Simulation summary

We ran r2SCAN shifted to the HSE06 gap on B1 La1 Mo1 O6 (#14) and found that its refractive index at 589 nm (along b) is 2.04, its refractive index at 589 nm (along c) is 2.05 and its refractive index at 589 nm (perpendicular to the bc plane) is 2.06.
We ran r2SCAN shifted to the HSE06 gap on Cu2 Se3 Si1 Te1 Zn1 (#8) and found that its refractive index at 589 nm (along b) is 3.12, its refractive index at 589 nm (at 6° from a) is 3.20 and its refractive index at 589 nm (nearly perpendicular to the ab plane) is 3.36.
When T1-phase sodium niobate (#63) is calculated with r2SCAN shifted to the HSE06 gap, the refractive index at 589 nm (along a) is 2.34, the refractive index at 589 nm (along b) is 2.34 and the refractive index at 589 nm (along c) is 2.33.
We ran r2SCAN+U shifted to the HSE06 gap on Cr1 F8 Sr2 (#12) and found that its refractive index at 589 nm (along b) is 1.51, its refractive index at 589 nm (at 45° from c) is 1.54 and its refractive index at 589 nm (at 25° from a) is 1.61.